First-principles data

Crystal  Symmetry  Functional  Reflectance (450 nm) [%]  Reflectance (550 nm) [%]  Reflectance (633 nm) [%]  Reflectance (650 nm) [%]
La6Mg5Sn  Cmmm  r2SCAN  54  58  60  60
YNiZn4  P-6m2  r2SCAN  45  49  52  54
Y4ScS5  I4/mmm  r2SCAN  39  73  83  85
Fe4Co  I4/m  r2SCAN  51  51  54  55
UTcNi2  P4/mmm  r2SCAN  63  56  56  57
Pd3PtIn4  R3  r2SCAN  52  59  62  62
ScZrGe4  Amm2  r2SCAN  53  55  58  59
Nb2V2GeSi  P4mm  r2SCAN  53  55  54  54
PrMo6Se8 Chevrel phase  -  r2SCAN  43  42  43  43
NiSiAsP2  Cm  r2SCAN  44  45  42  41
La3Ir7Zn2  R-3m  r2SCAN  57  61  65  66
Ca2MgIr4Ga3  P-4m2  r2SCAN  56  55  56  56